Calculated properties

One impact of a neutral 50 eV Ar atom on amorphous SiO2 with 2.1 OSiMe3 and 2.1 OH groups per nm² (along the normal, aimed 0.1 Å from the highest Si atom, closest distance of the line 1.55 Å to H 1.8 Å above the top and 1.67 Å to H 1.9 Å above the top, with the slab at 0 K, depths taken from the host's highest atom, positive beneath, negative above) was studied in r2SCAN molecular dynamics (remark: one trajectory, not a mean; a learned potential made the glass), where its projectile nearest-neighbour distance after 0.8 fs equals 2.96 Å, its projectile nearest-neighbour distance after 5 fs equals 2.44 Å, its projectile nearest-neighbour distance after 9.2 fs equals 2.02 Å, its projectile nearest-neighbour distance after 13.4 fs equals 1.84 Å, its projectile nearest-neighbour distance after 17.8 fs equals 1.82 Å and its projectile nearest-neighbour distance after 23.5 fs equals 1.37 Å.
One impact of a neutral 25 eV Ar atom on GaN(0001), with three Cl for every four top Ga atoms (incident along the normal, aimed at a point 0.1 Å from the highest atom, which is Cl, on a line that passes 0.13 Å from Cl 2.1 Å above the top and 0.40 Å from Ga at the top, slab at 0 K, depths below the host's highest atom, negative above it) was studied in r2SCAN molecular dynamics (remark: one trajectory, not a mean), where its projectile nearest-neighbour distance after 60.6 fs equals 3.08 Å, its projectile nearest-neighbour distance after 79.4 fs equals 3.45 Å, its projectile nearest-neighbour distance after 98.4 fs equals 3.60 Å and its projectile nearest-neighbour distance after 118 fs equals 3.85 Å.
One impact of a neutral 25 eV Ne atom on bare Mo(110) surface (incident perpendicular to a 0 K slab, targeted 0.1 Å from the uppermost Mo atom, undeflected path passing 0.10 Å from a top Mo atom and 1.47 Å from one 2.1 Å below the top, depths positive below and negative above the uppermost host atom) was studied in r2SCAN molecular dynamics (remark: one trajectory, not a mean), where its projectile nearest-neighbour distance after 28.7 fs equals 2.55 Å, its projectile nearest-neighbour distance after 34.7 fs equals 3.47 Å and its projectile nearest-neighbour distance after 40.8 fs equals 4.13 Å.
Within r2SCAN molecular dynamics, one impact of a neutral 15 eV Ar atom on monolayer of WS2 (incident along the normal, aimed at a point 0.1 Å from the middle of the widest gap between the top atoms, on a line that passes 1.73 Å from S at the top and 1.87 Å from S at the top, slab at 0 K, depths below the host's highest atom, negative above it) (remark: one trajectory, not a mean) is found to have a projectile nearest-neighbour distance after 1.3 fs of 3.72 Å, a projectile nearest-neighbour distance after 8.9 fs of 3.16 Å, a projectile nearest-neighbour distance after 16.7 fs of 2.65 Å, a projectile nearest-neighbour distance after 25 fs of 2.25 Å, a projectile nearest-neighbour distance after 33.3 fs of 2.12 Å and a projectile nearest-neighbour distance after 39.1 fs of 2.17 Å.
Within r2SCAN molecular dynamics, one impact of a neutral 50 eV Ar atom on clean TiN(100) (incident at 30° from the normal, on a line that passes 0.06 Å from N at the top and 1.98 Å from Ti 0.2 Å below the top, slab at 0 K, depths below the host's highest atom, negative above it) (remark: one trajectory, not a mean) is found to have a projectile nearest-neighbour distance after 0.8 fs of 4.26 Å, a projectile nearest-neighbour distance after 5 fs of 3.69 Å, a projectile nearest-neighbour distance after 9.2 fs of 3.16 Å, a projectile nearest-neighbour distance after 13.4 fs of 2.67 Å, a projectile nearest-neighbour distance after 17.6 fs of 2.04 Å and a projectile nearest-neighbour distance after 22.1 fs of 1.52 Å.
Within r2SCAN molecular dynamics, one impact of a neutral 25 eV Ar atom on fluorinated monoclinic HfO2 ((-111) face) with 18.3 F per nm², after substitution of 2 F for O at 4.6 per nm² (along the normal, aimed 0.1 Å from the highest Hf atom, closest distance of the line 1.35 Å to F 1.2 Å above the top and 1.67 Å to F 1.0 Å above the top, with the slab at 0 K, depths taken from the host's highest atom, positive beneath, negative above) (remark: one trajectory, not a mean) is found to have a projectile nearest-neighbour distance after 1.2 fs of 3.44 Å, a projectile nearest-neighbour distance after 7.1 fs of 2.86 Å, a projectile nearest-neighbour distance after 13 fs of 2.32 Å, a projectile nearest-neighbour distance after 19 fs of 1.91 Å, a projectile nearest-neighbour distance after 26.8 fs of 1.83 Å and a projectile nearest-neighbour distance after 31.4 fs of 1.67 Å.
Within r2SCAN molecular dynamics, one impact of a neutral 25 eV H atom on bare W(110) surface (normal incidence, impact parameters 0.87 Å to top-layer W and 0.84 Å to W at depth 2.1 Å, slab at 0 K, depth measured from the topmost host atom, positive inward) (remark: one trajectory, not a mean; leaves out the loss to the electrons, which may be larger) is found to have a projectile nearest-neighbour distance after 0.1 fs of 2.85 Å, a projectile nearest-neighbour distance after 1 fs of 2.25 Å, a projectile nearest-neighbour distance after 1.9 fs of 1.69 Å, a projectile nearest-neighbour distance after 2.8 fs of 1.21 Å, a projectile nearest-neighbour distance after 3.8 fs of 1.10 Å and a projectile nearest-neighbour distance after 4.7 fs of 1.53 Å.
One impact of a neutral 25 eV Kr atom on (100)-oriented Si slab with a 2×1 reconstruction and every dimer atom singly terminated by Br (perpendicular incidence, path 0.93 Å from Br lying 2.1 Å above the top and 0.70 Å from Si lying at the top itself, slab temperature 0 K, depths referenced to the highest host atom, positive downward) was studied in r2SCAN molecular dynamics (remark: one trajectory, not a mean), where its projectile nearest-neighbour distance after 69.5 fs equals 2.78 Å, its projectile nearest-neighbour distance after 106.9 fs equals 2.48 Å, its projectile nearest-neighbour distance after 190.9 fs equals 3.11 Å, its projectile nearest-neighbour distance after 307.9 fs equals 3.18 Å and its projectile nearest-neighbour distance after 373.9 fs equals 4.15 Å.
Within r2SCAN molecular dynamics, one impact of a neutral 50 eV Ar atom on β-Si3N4(0001) with a density of 6.0 nm⁻² F and 6.0 nm⁻² NH (perpendicular impact on a slab at 0 K, lateral offsets of 0.15 Å from H lying 0.7 Å above the uppermost host atom and 0.52 Å from N lying 0.2 Å below it, depth positive below that atom) (remark: one trajectory, not a mean) is found to have a projectile nearest-neighbour distance after 24.1 fs of 1.68 Å, a projectile nearest-neighbour distance after 31.7 fs of 1.96 Å, a projectile nearest-neighbour distance after 76.2 fs of 2.58 Å, a projectile nearest-neighbour distance after 139 fs of 2.30 Å, a projectile nearest-neighbour distance after 185.4 fs of 2.98 Å and a projectile nearest-neighbour distance after 212.6 fs of 3.52 Å.
Within r2SCAN molecular dynamics, one impact of a neutral 25 eV Ar atom on monolayer WSe2 (θ = 0°, impact point 0.1 Å from the topmost W, trajectory 1.84 Å and 1.87 Å from two uppermost Se atoms, T = 0 K, depth measured downward from the host's top atom, negative above it) (remark: one trajectory, not a mean) is found to have a projectile nearest-neighbour distance after 1.2 fs of 3.88 Å, a projectile nearest-neighbour distance after 7.1 fs of 3.33 Å, a projectile nearest-neighbour distance after 13.1 fs of 2.81 Å, a projectile nearest-neighbour distance after 19.2 fs of 2.37 Å, a projectile nearest-neighbour distance after 26.4 fs of 2.08 Å and a projectile nearest-neighbour distance after 42.9 fs of 1.91 Å.
Within r2SCAN molecular dynamics, one impact of a neutral 35 eV Ar atom on Si0.5Ge0.5(100)-(2×1), with one Cl on each dimer atom (incident along the normal, aimed at a point 0.1 Å from the highest Si atom, on a line that passes 0.64 Å from Cl 1.9 Å above the top and 0.10 Å from Si at the top, slab at 0 K, depths below the host's highest atom, negative above it) (remark: one trajectory, not a mean) is found to have a projectile nearest-neighbour distance after 1 fs of 3.68 Å, a projectile nearest-neighbour distance after 6 fs of 3.04 Å, a projectile nearest-neighbour distance after 11 fs of 2.42 Å, a projectile nearest-neighbour distance after 16.2 fs of 1.84 Å, a projectile nearest-neighbour distance after 22.6 fs of 1.56 Å and a projectile nearest-neighbour distance after 24.4 fs of 1.61 Å.